Simulation summary

AlZnCa$_6$ (C2/m, #12), neutral Zn$_{\mathrm{i}}$ defect, 32-atom simulation cell
functional: BEEF-vdW
density of states within about 0.4 eV of the Fermi level: 0.859 states/eV per atom

Al$_2$Cu$_3$Y (Cmcm, #63), neutral Al$_{\mathrm{Y}}$ defect, 24-atom simulation cell
functional: vdW-DF3-opt1
density of states within about 0.4 eV of the Fermi level: 0.437 states/eV per atom

CoV$_3$Ta$_2$ (R-3m, #166), neutral Co$_{\mathrm{V}}$ defect, 24-atom simulation cell
functional: MS-B86bl
density of states within about 0.4 eV of the Fermi level: 1.109 states/eV per atom

NbHf$_5$TiC$_7$ (Cm, #8), B$_{\mathrm{C}}$ defect (site 2 of 7), 1 of 21 replaced
functional: r²SCAN+SOC
density of states within about 0.4 eV of the Fermi level: 0.175 states/eV per atom

TaNi6Ga (P4/mmm)
functional: DFT (r2SCAN)
density of states within about 0.4 eV of the Fermi level: 0.402 states/eV per atom

Cu3AsS4 (P-43m)
functional: M06-SX
density of states within about 0.4 eV of the Fermi level: 0.092 states/eV per atom

Ni$_7$Ti (P-6m2, #187), neutral He$_{\mathrm{i}}$ defect, 24-atom simulation cell
functional: DFT-PBEsol
density of states within about 0.4 eV of the Fermi level: 1.371 states/eV per atom
spin polarisation near the Fermi level: -14.94 %
largest spin moment on one atom: 0.264 μB

Ni$_6$Sc$_2$B (Fm-3m, #225)
functional: mBEEF
remark: doubtful: the average over energy may be far from the value at the Fermi level itself, and can even change the other way
density of states within about 0.4 eV of the Fermi level: 0.461 states/eV per atom

La$_8$Sb$_5$Te (I-4, #82)
functional: DFT (r2SCAN)
density of states within about 0.4 eV of the Fermi level: 0.921 states/eV per atom

PbCoIrO$_6$ (P312, #149), neutral Pb$_{\mathrm{i}}$ defect, 27-atom simulation cell
functional: hybrid DFT (HSE06)
density of states within about 0.4 eV of the Fermi level: 0.217 states/eV per atom

VMoO5 (P4/n), Gd substituting for Mo, 1 in 4
functional: DFT (r2SCAN)
remark: doubtful: the average over energy may be far from the value at the Fermi level itself, and can even change the other way
density of states within about 0.4 eV of the Fermi level: 0.163 states/eV per atom

Hf6InN (R-3), As substituting for N, 1 in 4
functional: r²SCAN+SOC
density of states within about 0.4 eV of the Fermi level: 0.780 states/eV per atom

γ′-AlCu$_3$, Ge$_{\mathrm{Cu}}$ defect (site 1 of 2), 1 of 24 replaced
functional: DFT-PBEsol
density of states within about 0.4 eV of the Fermi level: 0.287 states/eV per atom

Heusler TiCo2Al (Fm-3m), In substituting for Al, 1 in 8
functional: r²SCAN+rVV10
density of states within about 0.4 eV of the Fermi level: 0.362 states/eV per atom
spin polarisation near the Fermi level: 76.37 %
net spin moment of the cell: 8.005 μB
largest spin moment on one atom: 0.908 μB

titanium arsenide (TiAs) (P2$_1$3, #198)
functional: DFT (r2SCAN)
density of states within about 0.4 eV of the Fermi level: 0.474 states/eV per atom

Pt$_2$LuSi$_2$ (P4/nmm, #129), Hf$_{\mathrm{Lu}}$ defect, 1 of 8 replaced
functional: DFT-PBEsol
density of states within about 0.4 eV of the Fermi level: 0.440 states/eV per atom